First-principles data

Ti$_2$NiGa$_3$ [Pmm2] / r²SCAN / ⟨ε$_2$^inter⟩ (800–2500 nm) 41